Calculations on orthorhombic ordered Ba0.2Sr0.8S (Immm) with r2SCAN+rVV10 yield an average QTAIM atomic volume of Ba of 26.1 Å3, an average QTAIM atomic volume of Sr of 19.2 Å3 and an average QTAIM atomic volume of S of 36.1 Å3.
With r2SCAN, we obtain for tetragonal La2Zn3AlGe4 (lanthanum zinc aluminum germanide) (P-4m2) a number of electrons in occupied 3p states per Al atom of 2.0, an occupied Al 3p band center relative to the Fermi level of -4.95 eV, a number of electrons in occupied 4s states per Ge atom of 1.5, an occupied Ge 4s band center relative to the Fermi level of -9.10 eV, a number of electrons in occupied 4p states per Ge atom of 3.3 and an occupied Ge 4p band center relative to the Fermi level of -3.49 eV.
With HSE06, we obtain for orthorhombic C3H7CdCl2NO2 (Pna21) a theoretical energy gap of 5.80 eV.
Calculations on tetragonal Cu2PdSnSe4 (copper palladium tin selenide) (I-42m) with r2SCAN yield a Fermi-level density of states of 0.69 per eV per atom.
With r2SCAN, we obtain for ThCr2Si2-type NdCo2Si2 a Drude plasma energy ħΩ_p of 4.09 eV, an rms Fermi velocity ⟨v_F²⟩^(1/2) of 4.67 ×10⁵ m/s, a product of electrical resistivity ρ and carrier mean free path λ of 14.6 ×10⁻¹⁶ Ω m², a minimum unscreened plasma frequency of 3.40 eV, a largest principal plasma frequency of 5.20 eV and a ρλ product along the best axis of 10.1 ×10⁻¹⁶ Ω m².
Calculations on rhombohedral Ba4ZrSe6 (barium zirconium selenide) (R-3c) with r2SCAN+rVV10 yield a bulk modulus B_0 of 43 GPa.
Calculations on Ag2UBr6 (R-3) with r2SCAN+U yield a 300 K effective density of valence-band states N_V of 3.5e+20 per cm³, a VB1–VB2 splitting in the spin channel of the VBM of 0.18 eV and an energy offset to the valence-band maximum of the other spin channel of 0.28 eV.
With r2SCAN, we obtain for orthorhombic Sr2Zn3O5 (strontium zinc oxide) (Immm) a bulk modulus B_0 of 124 GPa.
With r2SCAN, we obtain for hexagonal BaGa2O4 (barium gallium oxide) (P63) an effective hole mass along the crystallographic c axis of 2.1 m₀.
Calculations on cubic Pd3AuB (palladium gold boride) (Pm-3m) with r2SCAN yield a bandgap calculated with spin–orbit coupling (SOC) of 0.00 eV.
Calculations on tetragonal TiNbPd2 intermetallic (P4/mmm) with r2SCAN yield a product of resistivity and electron mean free path along the least favourable axis of 7.22 ×10⁻¹⁶ Ω m².
Calculations on monoclinic Cs2RuI2F4 (C2/m) with HSE06 yield a theoretical minimum direct band gap of 1.73 eV.